[r2SCAN] CuInTe2 [I-42d], Ga substituting for Cu, 1 in 8: average nearest-neighbor distance at the 4-coordinate dopant site = 2.742 Å, change in average atomic volume = 2.854 %
[HSE06] tantalum vanadium oxide (TaVO5) [Pnma], Ag at the vanadium position, 1 of 4 replaced: average nearest-neighbor distance at the 4-coordinate dopant site = 2.219 Å, change in average atomic volume = 2.439 %
[r2SCAN] silver aluminum sulfide (AgAlS2) [P3m1], Bi at the S position (4-fold site), with 12.5% bismuth: average nearest-neighbor distance at the 4-coordinate dopant site = 2.774 Å, change in average atomic volume = 9.529 %
[HSE06] Al4CO4 [Cmc2_1], Li at the Al position (site 2 of 3), 1 of 24 replaced (remark: doubtful: a label or description may not fit the structure that was computed): average nearest-neighbor distance at the 4-coordinate dopant site = 2.054 Å
[r2SCAN] palladium platinum nickel germanide (Pd3Pt2NiGe3) [Pm], Si at the Pt position (4-fold site), 1 of 8 replaced (remark: doubtful: the result may have an error that comes from the set-up or the analysis): average nearest-neighbor distance at the 4-coordinate dopant site = 2.478 Å
[r2SCAN] BaNbP2O8 [P-3m1], Sn substituting for P, 1 in 6: average nearest-neighbor distance at the 4-coordinate dopant site = 2.199 Å, change in average atomic volume = 5.352 %
[r2SCAN] zinc molybdenum oxide (Zn3Mo2O9) [P2_1/m], vanadium at the Mo position (site 1 of 2), 1 of 4 replaced: average nearest-neighbor distance at the 4-coordinate dopant site = 1.716 Å, change in average atomic volume = -3.137 %
[r2SCAN] α-Ga4GeO8 [C2/m], Mo at the Ga position (4-fold site), with 12.5% molybdenum (remark: doubtful: the cells may differ in a second way, such as a distortion that only some of them made, so their differences needn't come from the stated change): average nearest-neighbor distance at the 4-coordinate dopant site = 2.040 Å
[HSE06] calcium aluminum oxide (Ca4Al6O13) [I-43m], Cu at the Al position, 1 of 12 replaced: average nearest-neighbor distance at the 4-coordinate dopant site = 1.812 Å, change in average atomic volume = -3.715 %
[r2SCAN] SiO2 [P6_322], Na at the Si position, 1 of 12 replaced (remark: doubtful: the cell's symmetry or starting geometry may have kept it from a lower structure): average nearest-neighbor distance at the 4-coordinate dopant site = 2.264 Å
[r2SCAN] Ag3AsS4 [Pmn2_1], Sb at the Ag position (site 1 of 2), 1 of 12 replaced: average nearest-neighbor distance at the 4-coordinate dopant site = 2.695 Å, change in average atomic volume = 0.698 %
[r2SCAN] Li2MnTeO6 [R3], P at the O position (site 2 of 2), with 8.33% phosphorus: average nearest-neighbor distance at the 4-coordinate dopant site = 2.213 Å, change in average atomic volume = 12.34 %
[r2SCAN] barium copper oxide (Ba2CuO3) [Immm], P at the Cu position, with 11.1% phosphorus: average nearest-neighbor distance at the 4-coordinate dopant site = 1.536 Å, change in average atomic volume = 2.745 %
[r2SCAN] wurtzite GaN, Ti at the Ga position, 1 of 24 replaced (remark: doubtful: the k-mesh, or the interpolation on it, may be too coarse): average nearest-neighbor distance at the 4-coordinate dopant site = 2.001 Å, change in average atomic volume = 0.683 %
[r2SCAN] scheelite-type BaWO4 [I41/a], Ge substituting for W, 1 in 4 (remark: doubtful: two programs disagree under PBEsol): average nearest-neighbor distance at the 4-coordinate dopant site = 1.762 Å
[r2SCAN] 6H-ZnS [P6_3mc], Ni at the Zn position (site 2 of 3), 1 of 18 replaced (remark: doubtful: the run may have ended in a false, metastable or unconverged electronic or spin state): average nearest-neighbor distance at the 4-coordinate dopant site = 2.274 Å
[r2SCAN] calcium bismuth tin oxide (CaBi2SnO6) [R3], Cl at the O position (4-fold site), 1 of 18 replaced: average nearest-neighbor distance at the 4-coordinate dopant site = 2.892 Å, change in average atomic volume = 6.919 %
[HSE06] orthorhombic ZnSiN2 [Pna2_1], Te at the Zn position, 1 of 8 replaced (remark: doubtful: a label or description may not fit the structure that was computed): average nearest-neighbor distance at the 4-coordinate dopant site = 2.375 Å
[HSE06] zircon-type BiVO4, Li at the vanadium position, with 25% lithium: average nearest-neighbor distance at the 4-coordinate dopant site = 2.236 Å, change in average atomic volume = -0.030 %
[PBEsol] CuBC4N4 [P-43m], Ni at the B position, 1 of 4 replaced: average nearest-neighbor distance at the 4-coordinate dopant site = 1.808 Å, change in average atomic volume = 0.635 %